Simulation summary

Task: estimate the Boltzmann equation in r²SCAN+D4 result for NbS2Cl2 in #2 (temperature: 300).
Answer: mean lattice thermal conductivity at 300 K by the Boltzmann equation in r2SCAN 7.01 W/(m K), lattice thermal conductivity in its worst direction at 300 K by the Boltzmann equation in r2SCAN 1.08 W/(m K) and share of the lattice thermal conductivity that is tunnelling between modes at 300 K by the Boltzmann equation in r2SCAN 1 %

Task: estimate the r²SCAN with the coupling to phonons result for BiRuZr6Se in #174.
Answer: Sommerfeld coefficient γ in r2SCAN 24.15 mJ/(mol K²)

Task: estimate the r2SCAN result for GaMoTi2 in #63.
Answer: volume 15.6 Å³ per atom

Task: estimate the HSE06 result for Sc2TeO6 in #162.
Answer: theoretical least direct gap 4.11 eV

Q: What does r²SCAN+D4 give for AlGeTe3 in P-31m?
A: The magnetic moment is 0.00 μB per atom.

Task: estimate the phonons alone in r²SCAN, at 300 K result for B2 AgMg.
Answer: mean free path of electrons at 300 K in r2SCAN 26.0 nm

Task: estimate the PBEsol, Reuss's bound at 300 K result for Zr5SiSb3 in #193.
Answer: Reuss bulk modulus at 300 K by PBEsol 122.1 GPa

Q: What does optB86b-vdW give for SbSI in #12?
A: The magnetic moment is 0.00 μB per atom.

Task: estimate the r²SCAN+rVV10 result for Hg2LaI3 in #63.
Answer: density-of-states mass of the electrons 2.97 mₑ, electron mass in the lightest direction 1.43 mₑ, electron mass in the heaviest direction 19.7 mₑ, electrons' distance to the next band at their edge 0.18 eV, density-of-states mass of the holes 0.53 mₑ and hole mass in the lightest direction 0.12 mₑ

Q: What does phonons alone in r²SCAN, at 300 K give for Ni2CaSrP2 in #194?
A: The mean free path of electrons at 300 K in r2SCAN is 8.6 nm.

Task: estimate the AMSET in r²SCAN with spin-orbit coupling result for InGeSbO6 in P312 (temperature: 300, carriers: electrons, doping: 19).
Answer: mobility of electrons at 300 K by AMSET 195 cm²/(V s), Seebeck coefficient with 10¹⁹ electrons per cm³ at 300 K by AMSET -112 μV/K and peak power factor with electrons at 300 K by AMSET 3.3 μW/(cm K²)

Task: estimate the r²SCAN+rVV10 result for MnNaAs in #129.
Answer: density 4.20 g/cm³, energy above competing phases -169 meV/atom and cohesive energy 3.22 eV/atom
Experiment gives it a density of 4.09 g/cm³ (Cu2Sb type, measured density).

Task: estimate the PBEsol result for CsKLa2O4 in Pm.
Answer: static dielectric constant 20.1

Task: estimate the HSE06 result for Ta2La2SrN6 in #139.
Answer: theoretical band gap 0.84 eV

Task: estimate the PBEsol result for PtSnGe in F-43m.
Answer: theoretical band gap 0.00 eV

Task: estimate the an independent-particle absorption spectrum (r²SCAN, shifted to HSE06's gap) result for thorutite (Ti2ThO6).
Answer: electronic permittivity by independent particles 4.58, long-wave birefringence by independent particles 0.038, long-wave refractive index by independent particles 2.14, birefringence at 589 nm, if that lies below the direct gap 0.044, refractive index at 589 nm, if that lies below the direct gap 2.20 and spread of the onset of absorption between polarisations 0.13 eV